Computed values

Q: What does detailed balance with unit sticking on rev-vdW-DF2 give for Ru(CH2CHCH2)2(cod) adsorbed on Ru(0001) (cod: 1,5-cyclooctadiene) (remark: this method missed its lab check on binding energies)?
A: The log10 of the desorption rate constant in s⁻¹ (200 °C) is 1.4, the log10 of the desorption rate constant in s⁻¹ (300 °C) is 4.2 and the log10 of the desorption rate constant in s⁻¹ (400 °C) is 6.1.

Q: What does detailed balance with unit sticking on RPBE//rev-vdW-DF2 give for NHNH on Mo(321) (remark: the same calculation in rev-vdW-DF2 missed its lab check on binding energies)?
A: The log10 of the desorption rate constant in s⁻¹ (200 °C) is -10.6, the log10 of the desorption rate constant in s⁻¹ (300 °C) is -5.7 and the log10 of the desorption rate constant in s⁻¹ (400 °C) is -2.4.